crystal	space group	system	method	remark	result
molybdenum disulphide (MoS₂)	P6₃/mmc, No. 194	2H polytype, in tension along [10-10], other stresses relaxed	r2SCAN+rVV10	-	gap between the layers (at 27.5% tensile strain) 3.026 Å; gap between the layers (at 30% tensile strain) 3.022 Å
Zr on Si's site near the interface of Hf0.5Zr0.5O2/SiO2 on Si(001)	-	0.8 Å into the amorphous SiO2 from interface 3, the second interface of SiO2 with Hf0.5Zr0.5O2, at a site bonded to 4 O	HISS	one site in one model; shallow levels aren't counted	stable charge state throughout the Si band gap 0.00 e
amorphous indium gallium zinc oxide with an atomic ratio of In:Ga:Zn = 2:1:3	-	O atom (of a hydroxyl; neighbours Ga at 2.02 Å (which has 6 O), Zn at 2.08 Å (4 O); H at 0.987 Å; 0.99 Å from the defect) at interstitial H (charge +1; as a hydroxyl; nearest metals Zn at 2.3 Å, Ga at 2.5 Å, Ga at 2.6 Å, In at 2.6 Å and In at 2.9 Å)	r2SCAN with half a core hole	such values missed their lab check; a learned potential made the glass	O K-edge XAS onset shift vs. the same atom in the defect-free structure 1.52 eV; change in oxygen K-edge X-ray absorption centroid energy from that of the same atom without the defect 0.72 eV
ordered Mg₀.₁₂₅Zn₀.₈₇₅Se	F4̄3m, No. 216	Ag on the Zn site (Ag_Zn), an ordered alloy, on the 4b site with 4 Se neighbours at a mean 2.47 Å	DD-RSH-CAM	less sure for a partly filled d or f shell; this method missed its lab check	acceptor ionization energy (0/−1) 0.79 eV; charge-state transition level (0/−1) under the CBM 2.41 eV
α-cristobalite SiO2(101) with 4.9 single silanols per nm²	-	band of the Mo-O stretch of O bonded to Mo (one mode per cell) at the reacting site after the step O-MoOCl3* + NH3 → O-MoOCl2(NH2)* + HCl (earlier: MoOCl4 binds at O-H and loses Cl as HCl), 1.6 nm² cell	r2SCAN+rVV10	the product may have lower forms	average length of the stretching bonds 1.652 Å; Cartesian harmonic force constant k coupling the two atoms along their bond 56.3 eV/Å²
platinum (Pt)	Fm3̄m, No. 225	surface step with line direction [011] on the (100) plane, unreconstructed, one layer high, from the vicinal (11 -1 1) surface with terraces 15.2 Å wide	DFT-PBEsol	-	decrease in step formation energy per step period upon structural relaxation 206 meV; additional missing neighbours per period along the step compared with the terraces (within 3.32 Å) 1; repeat distance along the step 2.77 Å; h_step 1.96 Å
organosilicate glass (SiCOH) with one methyl group to three Si (modelled as Si30C10O55H30)	-	reaction Si-CH3 + H2S → Si-SH + CH4 of one molecule with one Si-CH3 bond, at one 1.83 Å bond picked as typical, with the attacked Si bonded to 3 O and 1 C, and the leaving C to 3 H and 1 Si at angles of 110°, 111° and 112° to the bond, at the transition state	r2SCAN+rVV10	the glass is a bond-switching model	magnitude of the imaginary frequency with all other glass atoms fixed 662 cm-1; leaving-group distance d(Si–C_lg) at the attacked Si 2.16 Å; distance between the attacked Si and the S of the molecule 2.60 Å; S–H distance (S from the molecule, H the transferred atom) 1.81 Å; C···H distance (leaving atom to transferred atom) 1.27 Å
amorphous indium gallium oxide with an atomic In:Ga ratio of 2:1	-	O atom (bonded to 3 In and 1 Ga; 3.64 Å from the defect) at an O vacancy (charge +2; the missing O was bonded to 4 In; nearest metals In at 2.2 Å, In at 2.3 Å, In at 2.3 Å, In at 2.5 Å and In at 3.6 Å)	HSE06 on r2SCAN geometries	such values missed their lab check; a learned potential made the glass	¹⁷O quadrupolar coupling constant C_Q 1.68 MHz
ditantalum nitride (Ta₂N)	P3̄1m, No. 162	Y on the Ta site (Y_Ta), rich limits set by the pure elements or spontaneous vacancies, ignoring other compounds	DFT-r2SCAN	not checked against measurements	solution energy of Y under Ta-rich conditions, relative to bulk Y 0.51 eV; solution energy of Y under N-rich conditions, relative to bulk Y -1.03 eV
zinc-blende GaP	F-43m	N on P's site next to O on P's site, charge 0, Cs symmetry, local vibrational mode: the 2nd highest of 5	HSE06 at r2SCAN's lattice	-	harmonic wavenumber for a supercell of 64 lattice sites with single-k-point sampling 491 cm-1
AlF3	-	recoiling F atom, α-AlF3 structure, bonded to 2 Al, 176-atom cell at 0 K, kicked along [0.7 0.3 -1 0.95], 28° from pointing at a bonded neighbour, on a line that passes 0.8 Å from the F atom 5.0 Å ahead	r2SCAN molecular dynamics	-	peak kinetic energy of the most energetic secondary recoil for a primary recoil of 35.7 eV 9.0 eV; peak kinetic energy of the most energetic secondary recoil for a primary recoil of 39.1 eV 9.7 eV; peak kinetic energy of the most energetic secondary recoil for a primary recoil of 42.8 eV 10.5 eV
t-phase Hf₀.₅Zr₀.₅O₂ (P42/nmc) doped with 3.12% La (cation-site basis) and 1.56% H (anion-site basis)	-	stress-free, one quasi-random Zr16Hf15LaO63H cell	r2SCAN+rVV10	-	effective CN of O 3.3; mean interatomic distance from O to its bonded neighbors 2.147 Å; effective CN of H 2.8; mean interatomic distance from H to its bonded neighbors 2.117 Å